{"formula": "Y4SiPSe2", "sg": "#10", "xc": "GGA-PBEsol", "elastic Debye temperature θ_D [K]": 371.4}
{"formula": "KClF6", "sg": "R-3", "xc": "GGA-PBEsol", "elastic Debye temperature θ_D [K]": 227.4}
{"formula": "Hf7NbIn4", "sg": "#8", "xc": "r²SCAN", "elastic Debye temperature θ_D [K]": 251.0}
{"formula": "Ba2SrSnO", "sg": "P4/mmm", "xc": "GGA-PBEsol", "elastic Debye temperature θ_D [K]": 247.1}
{"formula": "ScZrTaO6", "sg": "#102", "xc": "GGA-PBEsol", "elastic Debye temperature θ_D [K]": 566.4}
{"formula": "PdGe3P2", "sg": "P1", "xc": "PET-MAD-S 1.6 (machine-learned potential)", "elastic Debye temperature θ_D [K]": 372.4}
{"formula": "TeSeO4", "sg": "#20", "xc": "GGA-PBEsol", "elastic Debye temperature θ_D [K]": 268.5}
{"formula": "Co2MgAl", "sg": "#139", "xc": "GGA-PBEsol", "elastic Debye temperature θ_D [K]": 587.3}
{"formula": "K2ICl", "sg": "P4/mmm", "xc": "AM05", "elastic Debye temperature θ_D [K]": 161.5}
{"formula": "Sr4CrFeO6", "sg": "#12", "xc": "MACE-MPA-0 (machine-learned potential)", "remark": "not the ground state", "elastic Debye temperature θ_D [K]": 407.8}
{"formula": "HfFe4Ni", "sg": "F-43m", "xc": "r²SCAN", "elastic Debye temperature θ_D [K]": 404.3}
{"formula": "Sc6ZnAl5", "sg": "Cmmm", "xc": "GGA-PBEsol", "elastic Debye temperature θ_D [K]": 451.1}
{"formula": "Li2BrI", "sg": "#122", "xc": "GGA-PBEsol", "elastic Debye temperature θ_D [K]": 141.8}
{"formula": "Si2CSn", "sg": "#40", "xc": "PET-OMAD-S (machine-learned potential)", "elastic Debye temperature θ_D [K]": 334.0}
{"formula": "AgAlTe2", "sg": "P21/c", "xc": "PET-OMat-S (machine-learned potential)", "elastic Debye temperature θ_D [K]": 175.3}
{"formula": "Mn2FeSn", "sg": "#216", "xc": "GGA-PBEsol", "remark": "doubtful", "elastic Debye temperature θ_D [K]": 425.8}
{"formula": "Pd2CuIn", "sg": "#139", "xc": "GGA-PBEsol", "elastic Debye temperature θ_D [K]": 301.0}
{"formula": "ZrTiGe2O8", "sg": "#82", "xc": "MACE-MPA-0 (machine-learned potential)", "elastic Debye temperature θ_D [K]": 535.9}
{"formula": "YSc5S6", "sg": "C2/m", "xc": "GGA-PBEsol", "elastic Debye temperature θ_D [K]": 472.8}
{"formula": "Sr2Au3Ga", "sg": "Pmm2", "xc": "GGA-PBEsol", "elastic Debye temperature θ_D [K]": 161.4}
{"formula": "B3AlNP3", "sg": "#38", "xc": "r²SCAN", "elastic Debye temperature θ_D [K]": 984.1}
{"formula": "Y2CoInGa", "sg": "#8", "xc": "PET-OMat-S (machine-learned potential)", "elastic Debye temperature θ_D [K]": 221.0}
{"formula": "MgTa2O6", "sg": "#12", "xc": "PET-OMAD-S (machine-learned potential)", "elastic Debye temperature θ_D [K]": 362.4}
{"formula": "Sr2PtZn", "sg": "#11", "xc": "GGA-PBEsol", "elastic Debye temperature θ_D [K]": 185.6}
{"formula": "Cs2HfBr4ClI", "sg": "I4mm", "xc": "r²SCAN", "elastic Debye temperature θ_D [K]": 114.2}
{"formula": "V5Co", "sg": "#65", "xc": "GGA-PBEsol", "elastic Debye temperature θ_D [K]": 446.4}
{"formula": "CuNiZn2Si", "sg": "#10", "xc": "GGA-PBEsol", "elastic Debye temperature θ_D [K]": 446.4}
{"formula": "Sr6N2OF3", "sg": "#12", "xc": "GGA-PBEsol", "elastic Debye temperature θ_D [K]": 336.1}
{"formula": "LuTi2Ir2", "sg": "#69", "xc": "GGA-PBEsol", "elastic Debye temperature θ_D [K]": 224.6}
{"formula": "Ta3NbAs4Se4", "sg": "#5", "xc": "PET-OMat-S (machine-learned potential)", "elastic Debye temperature θ_D [K]": 318.5}
{"formula": "InGa4As4Sb", "sg": "#8", "xc": "PET-OMat-S (machine-learned potential)", "elastic Debye temperature θ_D [K]": 277.8}
{"formula": "Ta2NbW3Mo6", "sg": "#71", "xc": "GGA-PBEsol", "elastic Debye temperature θ_D [K]": 394.8}